Calculated properties

- gallium nitride, P–F complex (P_N–F_N), charge +1, spin 1/2, about C1 symmetry, nucleus: Ga with 4 N at 1.94 to 1.95 Å, 3.14 Å from the atom with the most spin: r2SCAN on HSE06 geometries (remark: this charge is never the stable one) quadrupole coupling eQVzz/h of ⁶⁹Ga 4.93 MHz, net spin on the atom (in its Voronoi cell) 0.008 electrons